Computed values

With HSE06+D3, we obtain for ordered Hg₀.₅Zn₀.₅S (space group R3m) a cell volume per atom of 22 Å^3/atom.
Calculations on C₃Nb₄Ta₄ (space group P3m1) (NSP calculation) with r²SCAN yield a computed band gap of 0.0 eV.
With r²SCAN, we obtain for the (001) surface of Zr3Ge (space group P42/n) a work function Φ of 3.8 eV.
Calculations on CrP2O7 (space group P21) with r²SCAN+U+rVV10 yield an E_form of -2.3 eV per atom.
Calculations on Ca₂N₅W₂ (space group C2/m) with r²SCAN yield a ρ of 6.58 g/cm3, an energy above the lowest-energy combination of other phases of 66 meV/atom, an E_coh of 5.83 eV per atom and an electronic density of states at the Fermi level N(E_F) of 0.15 per eV per atom.
Calculations on CuGd₃O₆ (space group Cmc2₁) with HSE yield a computed smallest direct gap of 1.97 eV.
Calculations on the rock-salt OSc(311) surface with r²SCAN yield a surface energy σ of 1.2 J/m^2.
Calculations on SbSr₂ (space group I4/mmm) with r²SCAN+rVV10 yield a G-modulus of 23 GPa and an E of 55 GPa.
With r²SCAN, we obtain for Cu₁₈P₁₈ScSr₁₇ (space group P3̄m1) a G-modulus of 50 GPa and an E of 123 GPa.
With HSE, we obtain for BiO₅VZn (space group P2₁/c) a net spin moment of 0.0 μ_B/atom.
With r²SCAN, we obtain for CaPbTe2 (space group P4/mmm) a splitting between the top two valence bands at the VBM of 0.82 eV.
Experiment gives HfF4 (C2/c) a density of 7.13 g/cm³ (monoclinic) and a cohesive energy of 5.97 eV per atom (heats of formation). With r²SCAN, we obtain for HfF4 (space group C2/c) a ρ of 7.06 g/cm3, an energy above the lowest-energy combination of other phases of 7 meV/atom and an E_coh of 6.06 eV per atom.